Calculated properties

K₂(NH₃)H₂ (space group P3m1, no. 156) by PBE → net magnetic moment μ 0.00 μ_B/atom
BiSbO3 (space group I41md) by PBE → net magnetic moment μ 0.00 μ_B/atom
PdIrF₈ (space group P42₁2, no. 90) by PBE → formation energy -1.38 eV per atom
half-Heusler ZrPdPb (space group F-43m) by r2SCAN → crystal density 10.07 g/cm^3, energy relative to the most stable decomposition products -107 meV per atom, energy of cohesion 4.84 eV per atom
Na2ZnH4 (space group I-42d) by PBE → bulk modulus K 20 GPa
BaAlSn (space group P3m1, no. 156) by r2SCAN → formation energy -0.56 eV per atom
Li₃LuO₃ (space group P2₁/c, no. 14) by HSEsol → computed electronic band gap 6.38 eV
Mn₂Fe₃ZnGe₂ (space group R3m, no. 160) by PBE → crystal density 8.23 g/cm^3, energy relative to the most stable decomposition products 135 meV per atom, energy of cohesion 3.85 eV per atom, electronic DOS g(EF) 0.74 per eV per atom
CaCu5-type EuCu₅ by r2SCAN → average volume per atom 15.2 Å^3/atom
ZrTiN₂I₂ (space group Pmm2, no. 25) by r2SCAN+rVV10 → formation energy -1.50 eV per atom
lithium metaphosphate (space group C2/c, no. 15), gap: HSE06 by the Bethe-Salpeter equation (on r2SCAN's bands) → BSE binding energy of the lowest singlet exciton 1.267 eV, E(first bright exciton) − E(S1) 18 meV, total oscillator strength f_tot of the first bright exciton 0.20 per nm³, polarization-maximized oscillator strength of the lowest bright excitonic transition 0.6 per nm³, singlet–triplet energy gap ΔEST 277.6 meV
LiBeN (space group I4̄, no. 82) by HSE06 → computed direct band gap 4.49 eV